Simulation summary

A neutral Se-on-Te antisite in Rb3NbSeTe3 [R3m] (32-atom cell, from the pure elements) was studied in AM05 (remark: doubtful: it includes the strain energy of another functional's geometry), where its formation energy E_f equals -0.63 eV. In substituting for Ga in MgPt5Ga [P4/mmm] (1 in 4) was studied in HSE06, where its DOS near E_F (about ±0.4 eV) equals 0.551 states/eV per atom. Within r2SCAN, a neutral vacant tungsten site (Vac_W) in Ba3WO5Cl2 [P21/m] (44-atom host supercell) is found to have a total spin moment m_s of the cell of 2 Bohr magnetons and a largest local magnetic moment (spin contribution) of 0.514 Bohr magnetons. Within r2SCAN, a hafnium dopant on an yttrium site (Hf_Y) in Y2BiO2 [I4/mmm] (doped with 10% hafnium) is found to have a DOS near E_F (about ±0.4 eV) of 0.126 states/eV per atom.